DFT results

* HfTi11N16 (space group Pm): DFT (r2SCAN) (remark: doubtful: the cell and its end members may not have kept one structure) ΔH_mix relative to Hf₃N₄ (Pnma) and Ti₃N₄ (Pnma) 7.174 meV atom⁻¹